First-principles data

orthorhombic platinum monosilicide, (100) surface, 5.6 Å film; MACE-MPA-0 (machine-learned potential); surface energy: 1.4 J/m2
CoNiSi<sub>2</sub> (Pmc2<sub>1</sub>), (010) surface, 5.8 Å film; PET-OMat-S (machine-learned potential); surface energy: 2.9 J/m2
In5As3Sb2 (I-4m2), (100) surface, 8.9 Å film; MACE-MPA-0+D3(BJ) (machine-learned potential); surface energy: 0.6 J/m2
M'-YTaO4 (P2/c), (010) surface, 16.6 Å film; DFT (LDA) (remark: doubtful: it includes the strain energy of another functional's geometry); surface energy: 1.0 J/m2
IrAl3 (R-3m), (11-20) surface, 4.3 Å film; DFT-PBEsol; surface energy: 1.7 J/m2
TlBiTe2 (R-3m), (10-10) surface, 5.3 Å film; RPBE (remark: doubtful: it includes the strain energy of another functional's geometry); surface energy: 0.2 J/m2
SrCd<sub>2</sub>As<sub>2</sub> (P-3m1), (0001) surface, 7.3 Å film; revTPSS (remark: doubtful: it includes the strain energy of another functional's geometry); surface energy: 0.5 J/m2
PtSeTe (P-3m1), (10-10) surface, 6.8 Å film; DFT-PBEsol; surface energy: 0.5 J/m2